free-standing Hf<sub>0.5</sub>Zr<sub>0.5</sub>O<sub>2</sub> slab (parent phase: tetragonal P42/nmc, orientation: (110), cation layers: 7), 3.6 x 3.6 x 5.2 Å reference cell for hkl, interleaved Hf and Zr planes, uncovered surfaces by r2SCAN+rVV10 (remark: not checked against measurements; the film left that phase as it relaxed, and what it became depends on the search) => excess normal force per unit width per face along the 5.06 Å cell edge (positive in tension) 0.23 N/m, excess stress per surface transverse to the 5.06 Å cell edge (positive values tensile) 3.46 N/m, excess shear stress per face along the 5.06 Å cell edge (absolute value) 0.62 N/m